{"compound": "Al4Cu3Co (110)", "space_group": "P4/mmm", "system": "6.2 Å thick layer", "method": "WC", "net magnetization [μB/atom]": 0.0}
{"compound": "In6MnZr3", "space_group": "Pm", "method": "DFT (r2SCAN)", "net magnetization [μB/atom]": 0.4}